Simulation summary

the aqueous species Mn(C<sub>3</sub>H<sub>4</sub>N<sub>2</sub>)(H<sub>2</sub>O)<sub>5</sub>²⁺ (octahedral, sextet, ligand bound by 1 ring N, protonated at ring N; ligand, in any protonation state: pyrazole) was studied in B3LYP-D4/C-PCM with no outer waters, where its O-H bond distance (most positive H) equals 0.971 Å, its ZPE correction equals 504.6 kJ/mol and its coordination number of Mn equals 6.
Within B3LYP-D4/C-PCM with no outer waters, aqueous [Ni(NO2)(H2O)4]⁺ (distorted octahedral, triplet, ligand bound by 2 O; ligand, in any protonation state: nitrite) is found to have an O-H bond distance (most positive H) of 0.972 Å, a ZPE correction of 288.1 kJ/mol and a coordination number of Ni of 6.
Within B3LYP-D4/C-PCM with no outer waters, aqueous [MoF3(OH)(H2O)2]⁻ (octahedral, quartet) is found to have an O-H bond distance (most positive H) of 0.972 Å, a ZPE correction of 173.5 kJ/mol and a coordination number of Mo of 6.
Within B3LYP-D4/C-PCM with no outer waters, the aqueous species Hf(SO<sub>4</sub>)(H<sub>2</sub>O)<sub>7</sub>²⁺ (square antiprismatic, singlet, ligand bound by 1 sulfuryl O; ligand, in any protonation state: sulfate) is found to have an O-H bond distance (most positive H) of 0.972 Å, a ZPE correction of 507.2 kJ/mol and a coordination number of Hf of 8.
[Zr(OH)<sub>6</sub>]²⁻(aq) (oct., spin mult. 1) was studied in B3LYP-D4/C-PCM with no outer waters, where its O-H bond distance (most positive H) equals 0.967 Å, its ZPE correction equals 187.1 kJ/mol, its Zr–L sym. str. harmonic freq. equals 535 cm^-1 and its coordination number of Zr equals 6.
Within B3LYP-D4/C-PCM with no outer waters, [PO(OH)<sub>3</sub>] in aqueous solution (T-4 geometry, singlet spin state) is found to have an O-H bond distance (most positive H) of 0.974 Å, a ZPE correction of 125.6 kJ/mol and a coordination number of P of 4.
Within B3LYP-D4/C-PCM with no outer waters, [Sr(C<sub>4</sub>H<sub>4</sub>O<sub>6</sub>)(H<sub>2</sub>O)<sub>7</sub>] in aqueous solution (capped square antiprismatic, singlet, ligand bound by 2 carboxyl O, protonated at alcohol O ×2; ligand, in any protonation state: L-tartrate) is found to have an O-H bond distance (most positive H) of 0.970 Å, a ZPE correction of 673.8 kJ/mol and a coordination number of Sr of 9.
[BOF(OH)<sub>2</sub>]²⁻(aq) (T-4 geometry, singlet spin state) was studied in B3LYP-D4/C-PCM with no outer waters, where its O-H bond distance (most positive H) equals 0.966 Å, its ZPE correction equals 92.7 kJ/mol and its coordination number of B equals 4.
the aqueous [SiO(OH)<sub>3</sub>]⁻ ion (T-4 geometry, singlet spin state) was studied in B3LYP-D4/C-PCM with no outer waters, where its O-H bond distance (most positive H) equals 0.968 Å, its ZPE correction equals 117.5 kJ/mol and its coordination number of Si equals 4.
Within B3LYP-D4/C-PCM with no outer waters, the aqueous species Ru(C<sub>3</sub>H<sub>4</sub>N<sub>2</sub>)(OH)(H<sub>2</sub>O)<sub>4</sub>²⁺ (octahedral, doublet, ligand bound by 1 ring N, protonated at ring N; ligand, in any protonation state: imidazole) is found to have an O-H bond distance (most positive H) of 0.974 Å, a ZPE correction of 499.7 kJ/mol and a coordination number of Ru of 6.
[MoO<sub>3</sub>F(OH)]²⁻(aq) (distorted trigonal bipyramidal, singlet) was studied in B3LYP-D4/C-PCM with no outer waters, where its O-H bond distance (most positive H) equals 0.971 Å, its ZPE correction equals 61.6 kJ/mol and its coordination number of Mo equals 5.
[MoF<sub>4</sub>(OH)<sub>2</sub>]²⁻(aq) (geometry: octahedral, multiplicity: 3) was studied in B3LYP-D4/C-PCM with no outer waters, where its O-H bond distance (most positive H) equals 0.971 Å, its ZPE correction equals 86.1 kJ/mol and its coordination number of Mo equals 6.